Within HSE, HfO2 in the polar orthorhombic Pca2_1 structure with La replacing 3.12% and Y replacing 3.12% of the cations, charge-balanced by vacancies on 1.56% of the O sites (mechanically free, single Hf30LaYO63 SQS, monodomain, long axis as 1, polarization as 3, sign of P taken from the fluorite reference) (remark: not checked against measurements) is found to have a piezoelectric constant e33 of -1.36 C/m², a piezoelectric constant e31 of -1.72 C/m², a piezoelectric constant e32 of -1.52 C/m², a piezoelectric constant e15 of -0.30 C/m² and a piezoelectric constant e24 of 0.48 C/m². Within r2SCAN+rVV10, polar orthorhombic (Pca21) HfO2 with Sc on 9.38% of the cation sites and V on 9.38% of the cation sites (stress-free, one quasi-random Hf26Sc3V3O64 cell, single domain, axis 1 the long one and 3 along the polarization as counted from fluorite) (remark: not checked against measurements; functionals disagree widely) is found to have a piezoelectric constant e33 of -1.85 C/m². Hf0.5Zr0.5O2 in the polar orthorhombic Pca2_1 structure with Gd replacing 12.5% and Si replacing 6.25% of the cations, charge-balanced by vacancies on 3.12% of the O sites (mechanically free, single Hf13Zr13Gd4Si2O62 SQS, monodomain, long axis as 1, polarization as 3, sign of P taken from the fluorite reference) was studied in DFT-LDA (remark: not checked against measurements; a more distorted form of the stress-free polar phase is lower), where its piezoelectric constant e33 equals -1.00 C/m², its piezoelectric constant e31 equals 0.40 C/m², its piezoelectric constant e32 equals -0.76 C/m², its piezoelectric constant e15 equals 0.11 C/m² and its piezoelectric constant e24 equals 0.82 C/m². Within r2SCAN+rVV10, polar orthorhombic (Pca21) Hf0.25Zr0.75O2 with Ca on 6.25% of the cation sites and compensating vacancies on 3.12% of the O sites (stress-free, one quasi-random Zr23Hf7Ca2O62 cell, single domain, axis 1 the long one and 3 along the polarization as counted from fluorite) (remark: not checked against measurements) is found to have a piezoelectric constant e33 of -1.26 C/m², a piezoelectric constant e31 of -0.93 C/m², a piezoelectric constant e32 of -1.69 C/m², a piezoelectric constant e15 of -0.15 C/m² and a piezoelectric constant e24 of 0.61 C/m². polar orthorhombic (Pca21) HfO2 with Y on 3.12% of the cation sites and V on 3.12% of the cation sites (stress-free, one quasi-random Hf30YVO64 cell, single domain, axis 1 the long one and 3 along the polarization as counted from fluorite) was studied in r²SCAN (remark: not checked against measurements), where its piezoelectric constant e33 equals -1.53 C/m², its piezoelectric constant e31 equals -2.60 C/m², its piezoelectric constant e32 equals -1.72 C/m², its piezoelectric constant e15 equals -0.52 C/m² and its piezoelectric constant e24 equals 0.59 C/m². wurtzite Al0.67Sc0.33N with 2.08% Mg and 2.08% Si on the cation sublattice (fully relaxed, single Al30Sc16SiMgN48 SQS, single domain) was studied in HSE (remark: not checked against measurements), where its piezoelectric constant e33 equals 2.51 C/m², its piezoelectric constant e31 equals -0.71 C/m², its piezoelectric constant e15 equals -0.24 C/m² and its piezoelectric constant e31,f of a clamped film equals -2.32 C/m². Within r²SCAN, polar orthorhombic (Pca21) HfO2 with Lu on 6.25% of the cation sites and compensating vacancies on 1.56% of the O sites (biaxially strained (-2%) (111) film, one Hf30Lu2O63 special quasi-random supercell, monodomain state, direction 1 the long axis and direction 3 the polar axis, with P measured from fluorite) (remark: not checked against measurements) is found to have a piezoelectric constant e33 of -1.35 C/m², a piezoelectric constant e31 of -1.08 C/m², a piezoelectric constant e32 of -1.36 C/m², a piezoelectric constant e15 of -0.12 C/m² and a piezoelectric constant e24 of 0.68 C/m². polar o-Hf0.5Zr0.5O2 co-doped on the cation sublattice with Y (9.38%) and V (9.38%) (mechanically free, single Hf13Zr13Y3V3O64 SQS, monodomain, long axis as 1, polarization as 3, sign of P taken from the fluorite reference) was studied in DFT-LDA (remark: not checked against measurements; functionals disagree widely), where its piezoelectric constant e33 equals -1.58 C/m².